An O atom (neighbours Ga at 1.88 Å (which has 5 O), Zn at 2.10 Å (5 O), In at 2.14 Å (5 O), In at 2.35 Å (5 O); 2.62 Å from the defect) at an O vacancy (charge 0; the missing O was bonded to 3 In and 1 Zn; nearest metals Zn at 1.6 Å, In at 2.0 Å, In at 2.3 Å, In at 2.5 Å and Zn at 3.0 Å) in InGaZnO$_{4}$ with an amorphous structure was studied in LAK on r2SCAN geometries (remark: such values missed their lab check; a learned potential made the glass), where its ¹⁷O C_Q equals 3.94 MHz and its EFG asymmetry parameter η equals 0.46.